Simulation summary

r²SCAN on HSE06 geometries predicts that a boron-on-carbon substitution in 3C-silicon carbide (3C polytype, charge 0, spin 1/2, about C1 symmetry, nucleus: B with 4 Si at 1.92 to 2.02 Å, part of the defect and with the most spin) (remark: in a test radical the isotropic part was over 25% off the all-electron value) has an isotropic ¹¹B hyperfine coupling a of 30.3 MHz and an axial ¹¹B hyperfine coupling b (A∥ = a + 2b) of 21.4 MHz. PBE0-D3(BJ)/SMD//B3LYP-D4 with no outer waters predicts that the formation of [TiF<sub>2</sub>(H<sub>2</sub>O)<sub>4</sub>]⁺ from [TiF(H<sub>2</sub>O)<sub>5</sub>]²⁺ and F⁻ in water with loss of H<sub>2</sub>O (remark: the same calculation in ωB97M-V/SMD missed its lab check; the method's mean absolute error on like measurements is 8.8 log units) has a log10 of the binding constant at 25 °C of 22.2. optB88-vdW//rev-vdW-DF2 gives AlH(CH3)2Cl* + RuCl3* → Al(CH3)2Cl* + RuHCl3* on RuAl(100) (Al termination) (remark: this method puts whole depositions too far uphill; a bond is so stretched that an adsorbate may be little more than its pieces) a reaction energy (each species adsorbed separately) of -0.44 eV. r²SCAN ΔSCF on r²SCAN+rVV10 geometries gives an O atom (in Cl2MoO2; bonded to Mo, and to Ga of the surface) of reacted MoO2Cl2 (split into ClMoO2 (on Ga and N) and Cl (on Ga)) on clean (10-10) surface of GaN (coverage 1.01 per nm²) (remark: not checked against measurements; other products may be lower) an initial-state part of the O 1s shift (relative to O bonded to Mo in gaseous MoO2Cl2) of -0.48 eV. r²SCAN on r²SCAN+rVV10 geometries gives intact adsorbed SiMe2(NMe2)2 on amorphous SiO<sub>2</sub> surface at a coverage of 4.1 OH per nm² (coverage 0.69 per nm²) (remark: one small patch, and a learned potential made the glass; the surface is metastable, as it has a lower form) a shift of the vacuum level by the adsorbate (relative to the adsorbate-free surface) of -0.82 eV. r²SCAN+rVV10 predicts that rutile TiO2 with 1 Al for Ti and 1 Ta for Ti in 8 formula units (lowest arrangement found, (110) film clamped to the lattice of RuO2, space group Cm, the ideal rutile cell's axes a ≤ b) (remark: this method missed its lab check; for one orientation of the dopants; the cell is polar, so this may be a frozen ferroelectric's response; r2SCAN+rVV10 missed a lab check of how strain shifts anatase's soft mode; undoped rutile TiO2 comes out much too soft) has a soft-mode frequency along a of 96 cm-1, a soft-mode frequency along b of 96 cm-1, a soft-mode frequency along c of 108 cm-1, a soft-mode share of the ionic permittivity along a of 0.21, a soft-mode share of the ionic permittivity along b of 0.21 and a soft-mode share of the ionic permittivity along c of 0.18. r²SCAN on HSE06 geometries gives a tantalum-on-hafnium substitution in m-hafnia (charge 0, spin 1/2, about C1 symmetry, nucleus: Hf with 7 O at 2.05 to 2.25 Å, 3.44 Å from the atom with the most spin) a net spin on the atom (in its Voronoi cell) of 0.013 electrons. HSE06 on r²SCAN geometries gives an In atom (bonded to 5 O; to 6 O without the defect; 2.50 Å from the defect) at an O vacancy (charge 0; the missing O was bonded to 2 In, 1 Ga and 1 Zn; nearest metals Ga at 1.4 Å, Zn at 1.6 Å, In at 2.5 Å, In at 2.9 Å and Ga at 3.1 Å) in amorphous InGaZnO4 of low density (5.53 g/cm³) (remark: such values missed their lab check, which had only other elements; a learned potential made the glass) a quadrupole coupling C_Q of ¹¹⁵In of 163 MHz. transition-state theory on optB88-vdW//r²SCAN+rVV10 gives NH3 adsorbed on a full inhibitor layer of aniline (bound by aniline → C6H6N* + ½ H2; 5.4 per nm²) on clean Cu(111) (1.48 nm² cell, gas at 10 Pa) (remark: r2SCAN+rVV10 missed its lab check on layers' densities and losses; the reference surface relaxed to a lower form) a log10 of the equilibrium fractional coverage by the intact molecule, ignoring reactions (250 °C) of -12.8. LAK ΔSCF on r²SCAN geometries predicts that an O atom (neighbours In at 2.15 Å (which has 6 O), In at 2.22 Å (6 O), In at 2.26 Å (6 O), In at 2.34 Å (5 O); 3.87 Å from the defect) at an O vacancy (charge +2; the missing O was bonded to 3 In and 1 Zn; nearest metals In at 2.5 Å, In at 2.5 Å, In at 2.6 Å, Zn at 2.7 Å and In at 3.3 Å) in amorphous In-Ga-Zn oxide (In:Ga:Zn = 10:1:1) (remark: not checked against measurements; a learned potential made the glass; without the cell's charged background, about 0.2 eV higher per unit of positive charge) has a core-level O 1s binding-energy shift (relative to its element's mean in the defect-free film) of 0.02 eV. scalar-relativistic LDA predicts that an isolated pair of neutral Na and Cs atoms (lowest electronic state found, relative to the separate atoms) (remark: not checked against measurements) has an interaction energy (2 Å apart) of 3.653 eV, an interaction energy (2.2 Å apart) of 1.822 eV, an interaction energy (2.4 Å apart) of 0.817 eV, an interaction energy (2.6 Å apart) of 0.214 eV, an interaction energy (2.8 Å apart) of -0.175 eV and an interaction energy (3 Å apart) of -0.432 eV. r²SCAN+rVV10//rev-vdW-DF2 predicts that SiCl<sub>2</sub>I* on Si-terminated TiSi(210) (cell axes b < c < a) (remark: the same calculation in rev-vdW-DF2 missed its lab check; some starts fell apart, so it may be short-lived) has a formation energy (against HCl(g), SiH4(g), HI(g) and H2(g)) of -4.14 eV.